HSE06 run on Pb3Se4Sn2Te (space group Cm), In at the Pb position (In_Pb) (site 1 of 3), 1 in 9 finished: theoretical gap between the highest occupied and lowest unoccupied levels = 0.000 eV
PBEsol run on Ag2S2SnTe2Zn (space group Fmm2), neutral Sn-on-Te antisite defect (Sn_Te), 32-atom cell finished: theoretical gap between the highest occupied and lowest unoccupied levels = 0.000 eV
r2SCAN run on Cr5NaSe8 (space group C2/m), neutral vacancy on the Se sublattice (V_Se) (site 4 of 4), 28-atom cell finished: theoretical gap between the highest occupied and lowest unoccupied levels = 0.000 eV
HSE06 run on Al4GaIn3N8 (space group R-3m), P at the N position (P_N) (next to 6 Al), 12.5% P (remark: doubtful: the cell isn't fully relaxed) finished: theoretical gap between the highest occupied and lowest unoccupied levels = 0.000 eV
HSE06 run on Mo2Se5TeV, Al at the Mo position (Al_Mo) (next to 4 Se and 2 Te) in a sheet, 1 in 6 (remark: doubtful: the moment doesn't fit the electron count, so bands are partly filled on this k-mesh) finished: theoretical gap between the highest occupied and lowest unoccupied levels = 0.000 eV, total spin magnetic moment of the cell = 0.994 μB, largest atomic spin magnetic moment = 1.371 μB
rev-vdW-DF2 run on Al2NP (space group R3m), neutral vacancy on the Al sublattice (V_Al) (4-fold site), 52-atom cell finished: theoretical gap between the highest occupied and lowest unoccupied levels = 0.000 eV
optB88-vdW run on CsAuTe2Se (space group C2/c), Pd substituting for Au, 1 in 6 finished: theoretical gap between the highest occupied and lowest unoccupied levels = 0.000 eV
PBEsol run on chalcopyrite CuGaTe2, Ti at the Cu position (Ti_Cu), 1 in 8 (remark: doubtful: the moment doesn't fit the electron count, so bands are partly filled on this k-mesh) finished: theoretical gap between the highest occupied and lowest unoccupied levels = 0.000 eV
optB86b-vdW run on wurtz-stannite Cu2MgS4Si, Ir at the Mg position (Ir_Mg), 1 in 4 finished: theoretical gap between the highest occupied and lowest unoccupied levels = 0.164 eV
PBEsol run on chalcopyrite AgInTe2, Mn at the Ag position (Mn_Ag), 1 in 8 finished: theoretical gap between the highest occupied and lowest unoccupied levels = 0.000 eV
r2SCAN+D3(BJ)-ATM run on O3SiZn (space group Ibam), As at the Si position (As_Si), 1 in 8 finished: theoretical gap between the highest occupied and lowest unoccupied levels = 1.284 eV
PBE0-1/3 run on CrF4Ga (space group C2/c), Si at the Ga position (Si_Ga), 1 in 6 finished: theoretical gap between the highest occupied and lowest unoccupied levels = 3.428 eV, total spin magnetic moment of the cell = 19 μB, largest atomic spin magnetic moment = 3.331 μB